* GaNH₂ in R3m: PBEsol+D3 volume 9.7 Å³/atom